Simulation summary

cubic GaSb (F-43m, no. 216), in tension along [111], other stresses relaxed by r2SCAN (remark: on a k-mesh that may miss the band edges; past the first instability in r2SCAN) → calculated band gap (at 15% tensile strain) 0.00 eV, calculated band gap (at 16% tensile strain) 0.00 eV, calculated band gap (at 17.5% tensile strain) 0.00 eV, calculated band gap (at 20% tensile strain) 0.00 eV
cubic AlOs (Pm-3m, no. 221), Li_Os center, rich limits set by the pure elements or spontaneous vacancies, ignoring other compounds by RPBE on r2SCAN geometries (remark: not checked against measurements) → solution energy (Os-rich, Li from bulk Li) 0.32 eV, solution energy (Al-rich, Li from bulk Li) -0.41 eV
hexagonal TaN (P-62m, no. 189), B hopping between interstitial positions, at rest B takes a site of N and pushes that atom out, in the slowest direction, within the (001) plane by r2SCAN+rVV10 + harmonic transition-state theory on rescaled r2SCAN geometries and vibrations (remark: not checked against measurements; one saddle of the network is mostly a move of host atoms, with an assumed prefactor; most of the impurity would be trapped at vacancies, so a measured diffusivity would be lower) → log10 of the diffusivity in m²/s (100 °C) -53.4, log10 of the diffusivity in m²/s (400 °C) -32.7, log10 of the diffusivity in m²/s (800 °C) -23.1, activation energy of diffusion (Arrhenius slope at 400 °C) 3.44 eV, log10 of the diffusion prefactor D0 in m²/s (400 °C) -7.0
reaction AlI3* → AlI2* + I* on Al-terminated θ-CuAl2(001) precovered with 15.7 Al per nm², 1.46 nm² cell by rev-vdW-DF2 → Al-I distance in the transition state (breaking bond) 3.48 Å, magnitude of the transition state's imaginary frequency (rigid slab) 25 cm-1, net Bader charge on the adsorbate in the transition state -1.17 e, zero-point correction to the forward barrier -0.01 eV
surface reaction Al(CH₃)₂Cl(ads) → Al(CH₃)₂(ads) + Cl(ads) on Al/Ir-terminated IrAl(110) with 15.6 Ir adatoms per nm², 1.02 nm² cell by harmonic transition-state theory on RPBE//rev-vdW-DF2 (remark: a bond is so stretched that an adsorbate may be little more than its pieces; an adsorbed state may be short-lived; it may split as it lands; the barrier may be far too high, as the path may not begin at the reactant's lowest pose; may be too fast, as any rise to the separated fragments isn't counted) → log10 of the forward rate constant in s⁻¹ (200 °C) 9.8, log10 of the forward rate constant in s⁻¹ (300 °C) 10.3, log10 of the forward rate constant in s⁻¹ (400 °C) 10.7
amorphous In-Ga oxide (In:Ga = 1:1), In atom (with a share of the trapped electrons; neighbours O at 2.14, 2.22, 2.23, 2.25 and 2.42 Å; nearest metal Ga at 2.64 Å; 2.36 Å from the defect) at an O vacancy holding one H (charge -1; as H on metal; the missing O was bonded to 3 In and 1 Ga; nearest metals Ga at 1.5 Å, In at 2.4 Å, In at 2.4 Å, In at 2.5 Å and Ga at 3.6 Å) by LAK ΔSCF on r2SCAN geometries (remark: not checked against measurements; a learned potential made the glass; it may ionize in a larger cell; metals trap two of the electrons, and in HSE06 such forms are almost never as stable as charge +1; without the cell's charged background, about 0.2 eV higher per unit of positive charge) → core-level In 3d binding-energy shift (relative to its element's mean in the defect-free film) -0.48 eV
amorphous Ta₂O₅ with an areal OH density of 4.7 groups/nm², reaction O-H* + O-AlMe2* → (O)2AlMe* + CH4 (later ligand exchange; following O-H* + AlMe3 → O-AlMe2* + CH4; the grafted Al is bonded to one O and one OH of the surface), 1.27 nm² cell by r2SCAN+rVV10 (remark: this method missed its lab check on barriers; one patch of a glass that a learned potential made) → activation barrier 0.96 eV, reverse barrier (from the adsorbed products) 1.26 eV
a-InGaZnO (In:Ga:Zn = 3:2:1), O atom (bonded to 2 In, 1 Ga and 1 Zn; 2.46 Å from the defect) at an O vacancy with two H 2.1 and 4.1 Å away (charge +2; as one H on metal and a hydroxyl; the missing O was bonded to 1 In and 2 Ga; the metals nearest to the vacant site are Ga at 2.4 Å, In at 2.5 Å, Ga at 2.6 Å, In at 3.2 Å and In at 3.3 Å) by HSE06 on r2SCAN geometries (remark: such values missed their lab check; a learned potential made the glass) → quadrupole coupling C_Q of ¹⁷O -4.08 MHz
a shorted capacitor of polar (Pca21) Hf0.5Zr0.5O2 (001) between W(110) electrodes, 8 cation planes thick, ordered alloy, bcc W strained to fit the film, abrupt single-domain model, polarization counted from cubic fluorite, with Mg in place of all the outermost cations and 1 O removed for each outermost cation at its top interface, polarized away from the top interface by r2SCAN+rVV10 (remark: not checked against measurements; the film became distorted at an interface) → shift of the top interface's electron barrier from the stoichiometric interface's 1.13 eV
hydroxylated wurtzite ZnO(0001) (5.6 bridging OH/nm²), C atom (in C4H10AlO; bonded to H, O and 2 C) of the adsorbed product of the step O-H* + AlMe2(OiPr) → O-AlMe(OiPr)* + CH4, coverage 0.92 per nm² by r2SCAN on r2SCAN+rVV10 geometries (remark: the slab has an unscreened polarization field; the product may have lower forms) → Bader charge of C (ground state) 0.56 e, Bader charge of C (with the core hole, counting its charge) -0.56 e, adsorbate's gain of Bader electrons with the core hole (which overstates the charge transfer) 0.15
La on Zr's site in amorphous Zr41Si11N48, mean over sites by PBEsol on r2SCAN geometries (remark: not checked against measurements; a learned potential made the glass) → substitution energy (against bulk La and bulk Zr) 1.33 eV
beta-Ga2O3 (C2/m), Cl on O's site next to Zn on Ga's site, charge +1, spin 1/2, on the Ga site with 4 O at a mean 1.84 Å and the O site with 3 Ga at a mean 1.91 Å, about C1 symmetry, nucleus: Ga with 4 O at 1.82 to 1.90 Å, 1.9 Å from the atom with the most spin by PBEsol on HSE06 geometries → quadrupole coupling eQVzz/h of ⁶⁹Ga 24.2 MHz, net spin on the atom (in its Voronoi cell) -0.002 electrons